Computed values

formula, space group, case, functional, result
Au8Zn2Cd, C2/m, -, r2SCAN, density of states within about 0.4 eV of the Fermi level 0.249 states/eV per atom
CaPdF5, Immm, -, r2SCAN, lattice constant a 4.141 Å; lattice constant b 6.382 Å; lattice constant c 8.262 Å; density 3.674 g/cm³; mean distance to the nearest neighbour 2.006 Å
sodium thiochromite, P-3m1, keeping the NaCrSe2 lattice, MGGAC, calculated band gap 2.0 eV
MgCdCu4O6, Pmm2, -, r2SCAN, density 6.256 g/cm³; mean distance to the nearest neighbour 1.944 Å; lattice constant a 4.000 Å; lattice constant b 9.795 Å; lattice constant c 3.299 Å; mean distance from the Mg site to its 6 nearest neighbours 2.129 Å
Co2NiCu3Sn2, Pm, uniaxial strain ∥ [001]: +0.5%, SOGGA11, density of states within about 0.2 eV of the Fermi level 0.795 states/eV per atom; spin polarisation near the Fermi level -33.37 %; largest spin moment on one atom 0.849 μB
Ta4CoCu3Al4, Amm2, at 5 gigapascals, PBEsol, density of states within about 0.4 eV of the Fermi level 0.722 states/eV per atom
Ce2CuRuSi2, P-4m2, -1.5% biaxial strain in the (001) plane, r2SCAN, density of states within about 0.2 eV of the Fermi level 1.290 states/eV per atom; spin polarisation near the Fermi level 48.78 %; largest spin moment on one atom 0.940 μB
Hg2Sn2SeTe3, C2/m, -, SCAN, density of states within about 0.2 eV of the Fermi level 0.383 states/eV per atom